Calculated properties

| crystal | space group | functional | result |
|---|---|---|---|
| AcPt2Pb | Pmma | r2SCAN | N_6d(E_F) of Ac in states/(eV·Ac atom) 0.32; N_5f(E_F) of Ac in states/(eV·Ac atom) 0.062; N_5d(E_F) of Pt in states/(eV·Pt atom) 0.17; N_6s(E_F) of Pb in states/(eV·Pb atom) 0.048; N_6p(E_F) of Pb in states/(eV·Pb atom) 0.39 |
| Li2RhCl6 | P21/c | r2SCAN | EFG V_zz (Li) 0.066 ×10²¹ V/m²; EFG asymmetry parameter η at the Li site 0.50; magnitude of C_Q(Li) 0.064 MHz; Li NQR frequency ν_NQR (highest line) 0.033 MHz; EFG V_zz (Rh) -17.0 ×10²¹ V/m²; EFG asymmetry parameter η at the Rh site 0.43 |
| LiHgInF6 | P42nm | r2SCAN | F 2p PDOS per atom integrated over occupied states 5.7; normalized first moment of the occupied F 2p projected density of states about the VBM -2.34 eV |
| monoclinic C10H18O2 | P21, #4 | r²SCAN+rVV10 shifted to the HSE06 gap | long-wavelength limit of the optical refractive index n_∞ 1.59; high-frequency dielectric constant ε_∞ 2.53; index of refraction n for 589 nm light 1.60; Δn(λ → ∞) 0.047; birefringence (λ = 589 nm) 0.049; reciprocal dispersive power 66 |
| tetragonal CrFe | P4/nmm, #129 | r2SCAN | ρ × λ (worst axis) 314 ×10⁻¹⁶ Ω m² |
| V2Mn | I4/mmm | r2SCAN | ħω_p 5.01 eV; square root of the mean-square Fermi velocity 4.95 ×10⁵ m/s; electrical resistivity times electron MFP 10.1 ×10⁻¹⁶ Ω m²; minimum plasma frequency 3.91 eV; largest principal value of ω_p 5.48 eV; ρλ product along the best axis 8.36 ×10⁻¹⁶ Ω m² |
| triclinic C22H28MnN6O10S2 | P-1, #2 | r²SCAN+rVV10 | CB effective mass m_e* at 11° from the a* direction 3.0 m₀; conduction-band effective mass at 3° from the c axis 6.1 m₀; effective mass of electrons normal to the (010) plane 20 m₀ |
| Cs3RbMn2Cl8 | P-3m1 | r²SCAN+U+rVV10 shifted to the HSE06 gap | long-wavelength limit of the optical refractive index n_∞ 1.61; high-frequency dielectric constant ε_∞ 2.58; index of refraction n for 589 nm light 1.63; Δn(λ → ∞) 0.037; birefringence (λ = 589 nm) 0.040; reciprocal dispersive power 44 |
| monoclinic VPd5Pt4 | C2/m, #12 | r2SCAN | shear modulus of elasticity 75.5 GPa; E 203 GPa; Poisson ratio 0.34; ρ_calc 15.2 g/cm3; bulk modulus 218 GPa; Ranganathan–Ostoja-Starzewski anisotropy index 0.64 |
| tetragonal MgPdAu2 | P4/mmm, #123 | r2SCAN | Pd 4d PDOS per atom integrated over occupied states 9.5; occupied Pd 4d band center relative to the Fermi level -2.84 eV; Au 5d PDOS per atom integrated over occupied states 9.8; occupied Au 5d band center relative to the Fermi level -4.88 eV |
| triclinic C8H5Cl2NO2S4 | P-1, #2 | r²SCAN+rVV10 shifted to the HSE06 gap | long-wavelength limit of the optical refractive index n_∞ 1.98; high-frequency dielectric constant ε_∞ 3.91; index of refraction n for 589 nm light 2.08; Δn(λ → ∞) 0.431; birefringence (λ = 589 nm) 0.571; reciprocal dispersive power 9.5 |
| orthorhombic Ta5Cu | Cmmm, #65 | r2SCAN | DOS at E_F 1.02 per eV per atom |
| SrNiCuGa | R3m | r2SCAN | Ga 4p PDOS per atom integrated over occupied states 3.0; occupied Ga 4p band center relative to the Fermi level -2.71 eV |
| monoclinic Ag2MnCr2Se6 | C2/m, #12 | r2SCAN | mean atoms-in-molecules (AIM) charge on Ag 0.44 e; mean atoms-in-molecules (AIM) charge on Mn 1.19 e; mean atoms-in-molecules (AIM) charge on Cr 1.26 e; mean atoms-in-molecules (AIM) charge on Se -0.76 e |
| orthorhombic TbPtAl | Pnma, #62 | r2SCAN | shortest Pt–Al bond length 2.59 Å; shortest Tb–Pt bond length 2.85 Å |
| NaLi2Sb3S6 | C2/m | r2SCAN | mean atoms-in-molecules (AIM) charge on Na 0.86 e; mean atoms-in-molecules (AIM) charge on Li 0.91 e; mean atoms-in-molecules (AIM) charge on Sb 1.29 e; mean atoms-in-molecules (AIM) charge on S -1.09 e |
| orthorhombic WCo6Al5 | Cmmm, #65 | r2SCAN | ρ × λ (worst axis) 75.9 ×10⁻¹⁶ Ω m² |
| B2 SmCd | - | r2SCAN | ε_1 at 633 nm -0.84; imaginary part of the dielectric function at 633 nm 17 |
| BeMnSi2O6 | C2/c | r²SCAN+U | E_f -2.9 eV per atom |
| orthorhombic ZrMoN2 | Pnma, #62 | r2SCAN | ε_1 at 633 nm 12; imaginary part of the dielectric function at 633 nm 13 |
| monoclinic CsNaMgO2 | C2/c, #15 | r²SCAN shifted to the HSE06 gap | long-wavelength limit of the optical refractive index n_∞ 1.75; high-frequency dielectric constant ε_∞ 3.07; index of refraction n for 589 nm light 1.78; Δn(λ → ∞) 0.028; birefringence (λ = 589 nm) 0.031; reciprocal dispersive power 33 |
| VFe2Ir | P4/mmm | r2SCAN | d(log moment)/d(log volume) 1.39; bulk modulus 193 GPa |
| triclinic C22H32N2NiO10 | P1, #1 | r²SCAN+rVV10 | electron DOS effective mass 8.6 m₀; effective conduction band density of states (300 K) 6.3e+20 cm⁻³; spacing of the two lowest conduction bands in the spin channel of the CBM 0.24 eV; opposite-spin CB edge relative to the overall CB minimum 0.88 eV; m_h* 21 m₀; m*_DOS,h 5.9 m₀ |
| orthorhombic K2BaInAs2 | Pmc21, #26 | r²SCAN+rVV10 | mean atoms-in-molecules (AIM) charge on K 0.73 e; mean atoms-in-molecules (AIM) charge on Ba 1.27 e; mean atoms-in-molecules (AIM) charge on In 0.18 e; mean atoms-in-molecules (AIM) charge on As -1.46 e |
| monoclinic PbBiS2Br | P21/m, #11 | r2SCAN | r²SCAN energy gap without spin-orbit interaction 1.47 eV |
| tetragonal HfCuGe2 | P4/nmm, #129 | r2SCAN | interband ε_2 averaged over 800–2500 nm 31 |
| trigonal KMnPuCl6 | P-31c, #163 | r²SCAN+U | magnitude of C_Q(Mn) 1.21 MHz; Mn NQR frequency ν_NQR (highest line) 0.342 MHz; EFG V_zz (Cl) -5.11 ×10²¹ V/m²; EFG asymmetry parameter η at the Cl site 0.45; magnitude of C_Q(Cl) 10.1 MHz; Cl NQR frequency ν_NQR (highest line) 5.21 MHz |
| orthorhombic Ca8Mn6Ti2O23 | Pmm2, #25 | r²SCAN+U | ħω_p 1.98 eV; square root of the mean-square Fermi velocity 6.91 ×10⁵ m/s; electrical resistivity times electron MFP 90.5 ×10⁻¹⁶ Ω m²; minimum plasma frequency 0.49 eV; largest principal value of ω_p 2.89 eV; ρλ product along the best axis 45.0 ×10⁻¹⁶ Ω m² |
| tetragonal NiGaCrO4 | P4122, #91 | r²SCAN+U | mean atoms-in-molecules (AIM) charge on Ni 1.32 e; mean atoms-in-molecules (AIM) charge on Ga 1.93 e; mean atoms-in-molecules (AIM) charge on Cr 1.88 e; mean atoms-in-molecules (AIM) charge on O -1.28 e |
| Ba3Ga2ZrO8 | P-3m1 | r2SCAN | C11 189 GPa; C12 62.4 GPa; C13 52.5 GPa; C33 235 GPa; C44 37.6 GPa; C14 -6.5 GPa |
| β-YAl3 | R-3m | r2SCAN | ε_2^inter(0.5 eV) 60; ε_2^inter(0.75 eV) 33; ε_2^inter(1 eV) 31; ε_2^inter(1.25 eV) 33; ε_2^inter(1.5 eV) 33; ε_2^inter(2 eV) 28 |
| monoclinic Rb2CrNpS4 | P2/m, #10 | HSE06 | calculated smallest valence-to-conduction band separation at the same k-point 0.68 eV |